Computed values

According to ωB97M-V/C-PCM//B3LYP-D4, aqueous H2O2 + NH3 oxidation of the Si–H bond of SiH3-H (3 further explicit waters, etchant at 1 mol/L, its parts already together, multistep oxidation) (remark: this method missed its lab check; the change with temperature is unreliable) has a log10 of the pseudo-first-order Eyring rate constant per bond in s⁻¹ at 80 °C and 1 mol/L preassociated etchant of -5.3.
According to r2SCAN, an O atom (bonded to 1 In and 2 Ga; 2.91 Å from the defect) at an O vacancy (charge 0; the missing O was bonded to 1 In and 3 Ga; nearest metals Ga at 1.4 Å, In at 2.0 Å, Ga at 2.3 Å, Ga at 2.6 Å and Ga at 3.5 Å) in amorphous In-Ga-Zn-O (In:Ga:Zn = 1:2:1) (remark: not checked against measurements; a learned potential made the glass; with the core hole its sign may differ) has an initial-state O 1s core-level binding energy shift relative to the O average in the defect-free film of 0.21 eV and a defect-induced initial-state shift in the O 1s binding energy of the same atom of 0.10 eV.